Computed values

amorphous Si71Mg24La5 oxynitride with 53% N by r2SCAN+rVV10 (remark: a learned potential made the glass) -> volumetric mass density 3.121 g/cm^3, Young modulus 153 GPa, average cation CN 4.33, average bond length 1.875 Å, per-atom formation energy -1.98 eV per atom